- ordered CdS0.5Se0.5 in #166: PBE elastic constant C44 32.25 GPa, Poisson's ratio (Hill average) 0.303, longitudinal speed of sound in a polycrystal 4.123 km/s, transverse speed of sound in a polycrystal 2.193 km/s, elastic Debye temperature 259.6 K
- RbLi2CaSe4 in I4mm: PET-OMat-S (machine-learned potential) elastic constant C44 12.70 GPa
- ZrSi5N8 in I-4: PET-OMat-S (machine-learned potential) (remark: doubtful: the cell is unstable against strain in DFT) elastic constant C44 129.9 GPa, Poisson's ratio (Hill average) 0.342, longitudinal speed of sound in a polycrystal 9.202 km/s, transverse speed of sound in a polycrystal 4.510 km/s, elastic Debye temperature 683.5 K
- ordered In0.2Ga0.8P in #119: GFN1-xTB (tight binding) elastic constant C44 47.43 GPa, Poisson's ratio (Hill average) 0.276, Vickers hardness (empirical estimate) 5.685 GPa, longitudinal speed of sound in a polycrystal 5.544 km/s, transverse speed of sound in a polycrystal 3.082 km/s, elastic Debye temperature 359.4 K
- Sr2HfCrO6 in #123: PET-OMat-S (machine-learned potential) elastic constant C44 86.91 GPa, Poisson's ratio (Hill average) 0.254, longitudinal speed of sound in a polycrystal 6.619 km/s, transverse speed of sound in a polycrystal 3.800 km/s, elastic Debye temperature 534.3 K
- magnesium germanium nitride in #156: PET-OMat-S (machine-learned potential) elastic constant C44 57.48 GPa, Poisson's ratio (Hill average) 0.261, longitudinal speed of sound in a polycrystal 7.244 km/s, transverse speed of sound in a polycrystal 4.123 km/s, elastic Debye temperature 590.5 K
- Ta2NbVSi2 in P3m1: PET-OMat-S (machine-learned potential) elastic constant C44 66.34 GPa, Poisson's ratio (Hill average) 0.394, longitudinal speed of sound in a polycrystal 4.747 km/s, transverse speed of sound in a polycrystal 1.988 km/s, elastic Debye temperature 261.0 K
- PbSiGe2 in #115: r2SCAN (remark: doubtful: differences from other cells or methods may come from unequal k-meshes, smearings or other settings) elastic constant C44 43.17 GPa, Poisson's ratio (Hill average) 0.244, longitudinal speed of sound in a polycrystal 4.183 km/s, transverse speed of sound in a polycrystal 2.434 km/s, elastic Debye temperature 271.4 K
- In4GaAlSb6 in #156: PET-MAD-S 1.6 (machine-learned potential) elastic constant C44 17.82 GPa, Poisson's ratio (Hill average) 0.285, Vickers hardness (empirical estimate) 3.400 GPa, longitudinal speed of sound in a polycrystal 3.729 km/s, transverse speed of sound in a polycrystal 2.043 km/s, elastic Debye temperature 211.4 K
- Mn2Co3Ni3 in P-4m2: MEAM (force field) elastic constant C44 87.48 GPa, Poisson's ratio (Hill average) 0.325, longitudinal speed of sound in a polycrystal 5.716 km/s, transverse speed of sound in a polycrystal 2.909 km/s, elastic Debye temperature 433.0 K
- ScGa2AlO6 in #146: MACE-MPA-0 (machine-learned potential) elastic constant C44 75.04 GPa, Poisson's ratio (Hill average) 0.301, longitudinal speed of sound in a polycrystal 7.683 km/s, transverse speed of sound in a polycrystal 4.096 km/s, elastic Debye temperature 630.0 K
- CrTiCN in #160: PET-OMat-S (machine-learned potential) elastic constant C44 81.62 GPa, Poisson's ratio (Hill average) 0.294, longitudinal speed of sound in a polycrystal 7.999 km/s, transverse speed of sound in a polycrystal 4.317 km/s, elastic Debye temperature 679.6 K